IrCsH3 [P63/mmc, #194] | r2SCAN | computed bandgap: 0.0 eV
Mg2SBr2 [P-3m1, #164] | HSE06 | computed bandgap: 5.0 eV